formula, space group, theory, remark, B_0 [GPa]
Bi3Sb3Te8, #12, MACE-MPA-0 (machine-learned potential), -, 32
Sr3Au2Ga4, #12, GGA-PBEsol, -, 42
ordered Nb2Se1.5S1.5, #6, r²SCAN, -, 77
NbCoPb, F-43m, r²SCAN, -, 157
Co2PdNi2, #160, SevenNet-l3i5 (machine-learned potential), -, 191
SrAuP, #47, MACE-MPA-0 (machine-learned potential), -, 59
Ca3SnPb2Hg3O6Cl6, #8, GGA-PBEsol, -, 47
CoPtNi5, R3m, PET-OMat-S (machine-learned potential), -, 208
Be3HgTe2S2, #35, MACE-MPA-0 (machine-learned potential), -, 58
Au8ZnAl2, #2, GGA-PBEsol, -, 146
Y3Pd2Al7, #166, GGA-PBEsol, -, 99
Ba4Au3, #2, GGA-PBEsol, doubtful: it relaxed to a cell whose proportions differ from the given one's by over 8%, 21
ordered Ba2As0.5P0.5, #123, GGA-PBEsol, -, 31
Ca2CdAsBi, #36, MACE-MPA-0 (machine-learned potential), -, 37
Rh4Ni2In2BC, #139, r²SCAN, -, 212
MgPb3Sn2Se6, P3m1, GGA-PBEsol, -, 56
CaCu3SiGe3O12, #148, r²SCAN, -, 244
Mg2CdHgSe4, #8, MACE-MPA-0 (machine-learned potential), -, 41
ordered MnAl1.5Ga1.5, #21, HSE, doubtful, 65
Cs2MgI4, #139, r²SCAN, -, 13
Pt2GeSi2, P21/m, PET-MAD-S 1.6 (machine-learned potential), -, 129
RbKMg2Bi2, #99, r²SCAN, -, 21
Be3HgTeS3, #160, HSE, -, 73
Zr4Ti4Cu3Ag, #107, EAM (force field), doubtful: it relaxed to a cell whose proportions differ from the given one's by over 8%, 114